First-principles data

Calculations on gaseous CuCl(NCMe)⁻ (doublet, rearranged, anion of: (acetonitrile)chlorocopper) with ωB97X-D3(BJ) yield a R_Cu–Cl of 2.164 angstrom and a R_Cu–N of 2.720 angstrom.